Simulation summary

H2 adsorbed on ethylbenzene-precovered Mo(110) (2.3 PhEt/nm²) (1.75 nm² cell, PhEt: ethylbenzene) was studied in r²SCAN+rVV10//rev-vdW-DF2 (remark: the same calculation in rev-vdW-DF2 missed its lab check on clean surfaces; it may split as it lands), where its binding energy to the surface (negative if bound) equals -0.53 eV. chain-C6 adsorbed on Ru(10-15) (chain-C6: a chain of bare carbon atoms) was studied in optB88-vdW//rev-vdW-DF2 (remark: the same calculation in rev-vdW-DF2 missed its lab check), where its formation energy (reference species: CH4(g), H2(g)) equals 8.05 eV. Within r²SCAN+rVV10//rev-vdW-DF2, CHCHCHCHCH(ads) on TiN(100) with N/Ti termination (remark: the same calculation in rev-vdW-DF2 missed its lab check) is found to have a formation energy (reference species: CH4(g), H2(g)) of 7.41 eV. Within r²SCAN+rVV10, Be/Sn co-substituted wurtzite AlN with cation-site fractions of 4.17% Be and 4.17% Sn (stress-free, Al44Be2Sn2N48 SQS supercell, one configuration) is found to have a (Z*11 + Z*22)/2 of N, mean, with axis 3 along c of -2.53 e and an average Born effective charge of N along the c axis of -2.69 e. Within transition-state theory on optB88-vdW//r²SCAN+rVV10 (no better than guessing on published processes), the initial uptake of MoCl5 after the inhibitor butanal (100 Pa; a full layer wherever it stays) on adsorbate-free C54-TiSi2(001) with respect to amorphous SiO2 with 4.1 surface OH groups/nm² (precursor partial pressure 10 Pa) (remark: r2SCAN+rVV10 missed its lab check on sticking probabilities; first steps on ideal surfaces, not a film's selectivity; one patch of a glass that a learned potential made; the slab has a lower form; this approach missed its lab check on selectivity) is found to have a base-10 logarithm of the TiSi2(001)-to-SiO2 uptake rate ratio at 250 °C of 0.0. Within detailed balance with unit sticking on r²SCAN+rVV10//rev-vdW-DF2, adsorbed CH3I on Rh(111) (remark: the same calculation in rev-vdW-DF2 missed its lab check on binding energies; the slab's lower magnetic state isn't used) is found to have a log10 of the desorption rate constant in s⁻¹ at 200 °C of 0.7, a log10 of the desorption rate constant in s⁻¹ at 300 °C of 3.2 and a log10 of the desorption rate constant in s⁻¹ at 400 °C of 4.9. The O-vacancy pair (ON–VN) in sinoite (disilicon dinitride oxide) (defect charge -1, electron spin 1/2, point symmetry ~C1) was studied in DD-PBE0 on HSE06 geometries, where its total spin population on the N atoms equals 0.20 electrons, its total spin population on the O atoms equals 0.11 electrons and its total spin population on the Si atoms equals 0.69 electrons. Within r²SCAN+rVV10, the reaction GeH4(g) + Cl* → GeH3* + HCl(g) (exchange with a surface group; the two bonds swap partners) at a surface Ge atom next to Ge on Cl/Si(001)-(2×1) (2.36 nm² surface cell) (remark: not checked against measurements) is found to have an activation energy from the adsorbed state of 1.50 eV, an energy of the transition state above the separated reactants of 1.36 eV and a reverse activation barrier measured from the adsorbed final state of 1.17 eV. Within optB88-vdW on rev-vdW-DF2 geometries, an ordered monolayer of the alkene C4H8 (Si-H* + R-CH=CH2 → Si-CH2CH2R*, R = ethyl) on Si(111), with one H on each top Si atom (3.13 molecules per nm², 2 per cell) (remark: not checked against measurements) is found to have an energy of reaction per attached molecule starting from the unfunctionalised substrate and the gas (negative if downhill) of -1.56 eV. Within B3LYP-D4/C-PCM with 12 explicit outer waters, [Ni(CH2N5)(OH)(H2O)4](aq) (octahedral, triplet, ligand bound by 1 ring N; ligand, in any protonation state: 5-aminotetrazolate) is found to have an average Ni–N(ring) bond length of 2.084 Å, a ⟨r(Ni–OOH)⟩ of 2.034 Å, a mean Ni–O(H2O) bond length of 2.138 Å, a number of H-bonds donated to outer-shell waters of 7 and a number of H-bonds accepted from outer-shell waters of 8. a free-standing (110) film of 8 cation layers cut from monoclinic (P21/c) ZrO2 (at +3% biaxial strain, bare) was studied in r²SCAN+rVV10 (remark: the same calculation in HSE06 missed its lab check; the k-mesh can miss a band edge), where its ionization energy from the bulk VBM averaged over both surfaces equals 6.09 eV. An O atom (neighbours In at 2.09 Å (which has 5 O), In at 2.12 Å (5 O), In at 2.12 Å (5 O); 2.35 Å from the defect) at an O vacancy (charge 0; the missing O was bonded to 3 In and 1 Ga; nearest metals In at 1.7 Å, Ga at 1.7 Å, In at 2.6 Å, In at 2.8 Å and In at 3.5 Å) in amorphous oxide with a metal composition of In:Ga:Zn = 3:1:1 was studied in HSE06 ΔSCF on r²SCAN geometries (remark: not checked against measurements; a learned potential made the glass), where its O 1s core-level binding energy shift relative to the O average in the defect-free film equals -0.20 eV.